Task: estimate the r2SCAN+rVV10 result for β-Cu4Ti(001) (12.8 Å thin film).
Answer: electron work function 4.9 eV

Q: What does DFT-r2SCAN give for CoFe3NiPt5 in Pm?
A: The formation energy per atom is -0.3 eV per atom.

Task: estimate the DFT-r2SCAN result for Pd2Si2Y(100) in I4/mmm (12.3 Å thin film).
Answer: electron work function 4.4 eV

Q: What does DFT-HSE06 give for FeGaMnNi(110) in F-43m (4.0 Å thin film)?
A: The density of states within about 0.2 eV of the Fermi energy is 0.324 states/eV per atom, the degree of spin polarisation around EF is 23.98 % and the largest on-site spin moment is 4.265 μ_B.

Task: estimate the DFT-r2SCAN result for a neutral Sc vacancy (14-fold site) in AsSc5Si2 in Fmmm (32-atom supercell, elemental reference states).
Answer: defect formation enthalpy ΔHf 1.1 eV

Q: What does DFT-HSE06 give for AgCd2Cu3I8 in C2?
A: The electron effective mass m* is 0.27 mₑ.

Task: estimate the r2SCAN+rVV10 result for Fe substituting for Cu in Au3Cu in Pm-3m (1 in 8).
Answer: substitutional energy 0.7 eV

Task: estimate the EAM (force field) result for Au5Cu3 in P4/mmm.
Answer: elastic stiffness coefficient c44 60.85 GPa, Poisson's ratio (Voigt–Reuss–Hill average) 0.384, longitudinal sound speed in the polycrystalline material 3.393 km/s, polycrystalline transverse sound velocity 1.473 km/s and Debye temperature from elastic constants 200.5 K

Task: estimate the DFT-HSE06 result for Cl3MnTl(001) in Pnma (21.7 Å thin film).
Answer: ionisation energy 6.9 eV

Q: What does BEEF-vdW give for the (010) surface of sigma-Ni2P2O7 in P21/c (9.8 Å film) (remark: not the ground state)?
A: The largest on-site spin moment is 1.655 μ_B.

Task: estimate the r2SCAN+rVV10 result for a neutral Te vacancy (site 2 of 2) in Mo3NbSe6Te2 in P3m1 (36-atom supercell, elemental reference states).
Answer: defect formation enthalpy ΔHf 2.5 eV

Q: What does HISS give for the (001) surface of TlFeBr4 in Pnna (10.1 Å film) (remark: not the ground state)?
A: The EA is 4.7 eV.

Q: What does DFT-HSE06 give for KLiS(11-20) in P63/mmc (6.2 Å thin film)?
A: The ionisation energy is 4.8 eV.

Task: estimate the DFT-PBEsol result for a neutral Al vacancy (site 5 of 6) in Al6BP7 in R3m (56-atom cell, from the pure elements).
Answer: defect formation enthalpy ΔHf 4.6 eV

Q: What does DFT-r2SCAN give for Nb3Mn8Ir in P3m1?
A: The density of states within about 0.4 eV of the Fermi energy is 1.168 states/eV per atom.

Task: estimate the mBEEF result for a neutral F vacancy in FH3K4 in I4/mmm (32-atom supercell, elemental reference states) (remark: doubtful: it includes the strain energy of another functional's geometry).
Answer: defect formation enthalpy ΔHf 6.7 eV

Q: What does DFT-HSE06 give for Ag2GeHgSe2Te2(110) in Fmm2 (6.1 Å thin film) (remark: doubtful: the cells may differ in a second way, such as a distortion that only some of them made, so their differences needn't come from the stated change)?
A: The computed lowest direct band-gap energy E_dir is 1.745 eV.

Q: What does DFT (LDA) give for a neutral Te vacancy in Sc5Ga2Te in Fmmm (32-atom cell)?
A: The density of states within about 0.4 eV of the Fermi energy is 1.194 states/eV per atom.

Task: estimate the DFT-HSE06 result for Co2Ga3Ti3(10-10) in P-62m (22.8 Å thin film).
Answer: density of states within about 0.2 eV of the Fermi energy 0.368 states/eV per atom

Q: What does DFT-HSE06 give for AgMgZn2(100) in I-4m2 (6.1 Å thin film)?
A: The density of states within about 0.2 eV of the Fermi energy is 0.326 states/eV per atom.

Task: estimate the DFT-r2SCAN result for Cu2GaTi3 in P4/mmm.
Answer: lattice parameter a 2.810 angstrom, c lattice constant 11.04 angstrom, volumetric mass density 6.483 g/cm³, mean nearest-neighbour (NN) spacing 2.693 angstrom and shortest nearest-neighbor distance 2.669 angstrom

Q: What does PET-OMAD-S (machine-learned potential) give for a neutral Te vacancy (next to 3 Sb) in Sb2Sn2Te5 in P-3m1 (36-atom supercell, elemental reference states) (remark: doubtful: it includes the strain energy of another functional's geometry)?
A: The defect formation enthalpy ΔHf is 1.4 eV.

Q: What does HLE17 give for HfZr6N7 in I4/mmm?
A: The density of states within about 0.4 eV of the Fermi energy is 0.351 states/eV per atom.

Q: What does DFT-r2SCAN give for Ti4CuAl3 in R3m?
A: The formation energy per atom is -0.1 eV per atom.

Q: What does DFT-HSE06 give for Ge substituting for In in In2Mg5Sr in Immm (1 of 6 replaced)?
A: The density of states within about 0.4 eV of the Fermi energy is 0.312 states/eV per atom.

Task: estimate the HISS result for neutral antisite Cu on the Pt sublattice (next to 4 Cu and 8 Pt) in CuPt3 in Cmmm (32-atom simulation cell).
Answer: density of states within about 0.4 eV of the Fermi energy 0.548 states/eV per atom

Task: estimate the DFT-PBEsol result for Mn2PuSi2(100) in I4/mmm (3.8 Å thin film) (remark: doubtful: the result may have an error that comes from the set-up or the analysis).
Answer: largest on-site spin moment 2.065 μ_B

Q: What does TASK give for Bi2PoSe2 in R3m?
A: The computed lowest direct band-gap energy E_dir is 0.901 eV.

Task: estimate the DFT-r2SCAN result for a neutral Ge vacancy (next to 4 Pt) in Ge3NiPt2Ti3 in P3m1 (36-atom simulation cell).
Answer: computed largest eigenvalue gap in the neighborhood of the Fermi level 0.237 eV and computed HOMO-LUMO gap 0.000 eV

Task: estimate the DFT-r2SCAN result for a thin film exposing the (110) face of Ag5Zr3 (t ≈ 7 Å, outermost Ag atoms replaced with Au).
Answer: computed bandgap 0.0 eV

Q: What does DFT-r2SCAN give for the (100) surface of CeZn2Al2 in I4/mmm (6.2 Å film) (remark: doubtful: the cell isn't fully relaxed)?
A: The surface energy is 1.4 J m-2.

Task: estimate the DFT (LDA) result for a neutral Se vacancy (next to 2 Cr and 1 Sn) in Sn2Cr3Se8 in C2/m (26-atom cell).
Answer: density of states within about 0.4 eV of the Fermi energy 0.346 states/eV per atom, degree of spin polarisation around EF 36.79 %, total spin magnetic moment of the cell 16.77 μ_B and largest on-site spin moment 2.997 μ_B